DFT results

BaSrMn₂O₆ in P-6m2, without spin polarization; GGA-PBE (remark: doubtful: it includes the strain energy of another functional's geometry); energy relative to the FM-initialized state 881.9 meV per Mn atom
MnSbSe2I in C2/m, spins alternating (001) planes; WC (remark: doubtful: it includes the strain energy of another functional's geometry); energy relative to the FM-initialized state -52.86 meV per Mn atom
MnBi in P63/mmc, no spin; RPBE (remark: doubtful: it includes the strain energy of another functional's geometry); energy relative to the FM-initialized state 870.5 meV per Mn atom
MgMn2Se4 in Fd-3m, no spin; WC (remark: doubtful: it includes the strain energy of another functional's geometry); energy relative to the FM-initialized state 691.0 meV per Mn atom
KLaMn2O6 in P4/mmm, no spin; GGA-PBE (remark: doubtful: it includes the strain energy of another functional's geometry); energy relative to the FM-initialized state 984.1 meV per Mn atom
D023 MnPd3 in I4/mmm, spins alternating (001) planes; PW91 (remark: doubtful: it includes the strain energy of another functional's geometry); energy relative to the FM-initialized state -66.60 meV per Mn atom
rhodochrosite (MnCO₃), (10-10)-layered antiferromagnetic order; PBEsol+U (remark: doubtful: it includes the strain energy of another functional's geometry); energy relative to the FM-initialized state -15.85 meV per Mn atom
KMnH₃ in Pm-3m, without spin polarization; GGA-PBEsol; energy relative to the FM-initialized state 1336 meV per Mn atom
L12 MnZn3 in Pm-3m, spins alternating (110) planes; GGA-PBEsol (remark: doubtful: it includes the strain energy of another functional's geometry); energy relative to the FM-initialized state -4.46 meV per Mn atom
ScMn6Sn6 in P6/mmm, spins alternating (0001) planes; LDA (VWN) (remark: doubtful: it includes the strain energy of another functional's geometry); energy relative to the FM-initialized state 61.29 meV per Mn atom
Mn₆AlGaC₂ in Fm-3m, without spin polarization; r²SCAN (remark: doubtful: it includes the strain energy of another functional's geometry); energy relative to the FM-initialized state 519.0 meV per Mn atom
NaLaMn₂O₆ in P4/mmm, (001)-layered antiferromagnetic order; GGA-PBE (remark: doubtful: it includes the strain energy of another functional's geometry); energy relative to the FM-initialized state -105.3 meV per Mn atom
LaMnSi in P4/nmm, spins alternating (001) planes; DFT-LDA (remark: doubtful: it includes the strain energy of another functional's geometry); energy relative to the FM-initialized state 7.07 meV per Mn atom
Mn₆InSb in P-6m2, (0001)-layered antiferromagnetic order; DFT-LDA (remark: doubtful: it includes the strain energy of another functional's geometry); energy relative to the FM-initialized state -17.09 meV per Mn atom
LaMn₃Si₂ in P6/mmm, (0001)-layered antiferromagnetic order; WC (remark: doubtful: it includes the strain energy of another functional's geometry); energy relative to the FM-initialized state 52.95 meV per Mn atom
defect chalcopyrite MnGa₂S₄, without spin polarization; rSCAN (remark: doubtful: it includes the strain energy of another functional's geometry); energy relative to the FM-initialized state 3104 meV per Mn atom
MnPtAs in F-43m, without spin polarization; DFT-LDA (remark: doubtful: it includes the strain energy of another functional's geometry); energy relative to the FM-initialized state 1403 meV per Mn atom
CdMn₂O₃ in C2/m, without spin polarization; rSCAN (remark: doubtful: it includes the strain energy of another functional's geometry); energy relative to the FM-initialized state 2219 meV per Mn atom
Cu3Au-type Pt₃Mn, (111)-layered antiferromagnetic order; GGA-PBEsol (remark: doubtful: it includes the strain energy of another functional's geometry); energy relative to the FM-initialized state 191.9 meV per Mn atom
MgMn4O8 in R-3m, spins alternating (11-20) planes; GGA-PBE (remark: doubtful: it includes the strain energy of another functional's geometry); energy relative to the FM-initialized state -44.69 meV per Mn atom
half-Heusler MnPdSb in F-43m, no spin; GGA-PBEsol (remark: doubtful: it includes the strain energy of another functional's geometry); energy relative to the FM-initialized state 1879 meV per Mn atom
cubic perovskite KMnF₃ in Pm-3m, without spin polarization; GGA-PBEsol; energy relative to the FM-initialized state 2474 meV per Mn atom
MnC₂O₆ in P2₁/c, without spin polarization; DFT-LDA (remark: doubtful: it includes the strain energy of another functional's geometry); energy relative to the FM-initialized state 1277 meV per Mn atom
Mn₃Sn in P6₃/mmc, (0001)-layered antiferromagnetic order; RPBE (remark: doubtful: it includes the strain energy of another functional's geometry); energy relative to the FM-initialized state -48.16 meV per Mn atom